Simulation summary

CsLiInBi (R3m); PBEsol (remark: doubtful); mean electronic relative permittivity 14.19; long-wavelength refractive index (mean over directions) 3.767
Cu2 Mg1 Y2 (P4/mbm, tetragonal); r2SCAN; density of states within about 0.2 eV of the Fermi level 1.000 states/eV per atom
CdHfN2 (I41/amd); PBEsol; volume 12.5 Å³/atom
AlScGe2O7 (C2); r2SCAN; transverse speed of sound in a polycrystal 2.809 km/s; elastic Debye temperature 421.6 K
Co1 Pt1 Si2 (Pmc21, orthorhombic); SevenNet-l3i5 (machine-learned potential) (remark: without LO-TO splitting); highest zone-center phonon frequency 374 cm-1
Ag1 F1 Ra1 S1 (P4/nmm, tetragonal), -1.5% strain applied along the [001] axis; HSE06; volume 22.4 Å³/atom
Ca1 Mg1 O7 V2 (C2, monoclinic); r²SCAN+D3(BJ)-ATM; formation energy -2.90 eV/atom
BiH3 (Ama2); HSE06+D3(BJ); calculated band gap 3.03 eV
ZrPt3 (I4/mmm); r2SCAN; elastic Debye temperature 316.9 K
Cu2AgSn6 (C2/m); LDA (remark: doubtful: it includes the strain energy of another functional's geometry); formation energy 0.07 eV/atom
Ba1 Hf2 O6 Sr1 (P4/mmm, tetragonal); WC; calculated band gap 3.59 eV
F3 In1 (R-3c, rhombohedral); PBEsol (remark: without LO-TO splitting); highest zone-center phonon frequency 582 cm-1
OsCl4 (Cmmm); BEEF-vdW; volume 26.6 Å³/atom
Ni3Sn2In (Cmcm); PBEsol; volume 16.8 Å³/atom
Cu2 Hg1 In2 Se5 (Cm, monoclinic); MACE-MPA-0+D3(BJ) (machine-learned potential) (remark: without LO-TO splitting); highest zone-center phonon frequency 220 cm-1
Al3 Ga1 La2 Rh4 (P-4m2, tetragonal); PET-OMat-S (machine-learned potential); lowest optical phonon at the zone centre (negative if imaginary) 40.41 cm⁻¹